Calculated properties

An O atom (bonded to 1 Ga and 3 Zn; to 1 Ga and 2 Zn without the defect; 3.93 Å from the defect) at an O vacancy holding two H (charge +2; as one H on metal and a hydroxyl; the missing O was bonded to 2 In and 1 Ga; nearest metals Ga at 1.8 Å, In at 2.4 Å, Zn at 2.9 Å, In at 3.0 Å and In at 3.7 Å) in a-InGaZnO4 model prepared by cooling at 270 K/ps was studied in LAK on r2SCAN geometries (remark: such values missed their lab check; a learned potential made the glass), where its electric quadrupole coupling constant C_Q of the O-17 nucleus equals -2.89 MHz.